Simulation summary

compound	space group	case	theory	remark	isotropic ¹¹⁵In hyperfine coupling a [MHz]	axial ¹¹⁵In hyperfine coupling b (A∥ = a + 2b) [MHz]
ZnGaInO₄	P2/m, monoclinic	substitutional W impurity at the Ga site, Ga and Zn ordered in rows, charge +1, spin 1, about Cs symmetry, nucleus: In with 6 O at 2.15 to 2.26 Å, 3.7 Å from the atom with the most spin	r2SCAN on HSE06 geometries	the isotropic part lacks core polarization	36.1	1.14
cubic In₂O₃	-	substitutional Tc impurity at the In site, charge +3, spin 1/2, on the In site with 6 O at a mean 2.19 Å, about C2 symmetry, nucleus: In with 6 O at 2.10 to 2.39 Å, 3.92 Å from the atom with the most spin, mean of 2 alike	r2SCAN on HSE06 geometries	the isotropic part lacks core polarization	14.7	0.74
InP	-	P on the In site, charge +1, spin 1/2, about C3v symmetry, nucleus: In with 4 P at 2.54 to 2.61 Å, 6.44 Å from the atom with the most spin, mean of 3 alike	PBEsol on HSE06 geometries	its structure isn't quite that of the measured centre; the isotropic part lacks core polarization	99.1	4.93